Formula & Case & Theory & Remark & Result \\
\hline
Au(100) slab, initially bare, with F surface coverage of 3.0 atoms per square nanometre & 1.34 nm² cell & r2SCAN+rVV10 & - & ⟨q$_{Bader}$⟩, added F, CN_Au = 2 -0.64 e; mean F-Au bond distance for added F coordinated to 2 Au 2.185 Å \\
HF-loaded (1.0 per nm²) AlN(0001) with 75 % F coverage relative to top-layer Al & 1.00 nm² cell & r2SCAN+rVV10 & a rebuilt layer, which a real surface needn't reach; the polar slab has an unscreened field & ⟨q$_{Bader}$⟩, added H, CN_F = 1 0.75 e; mean H-F bond distance for added H coordinated to 1 F 1.096 Å \\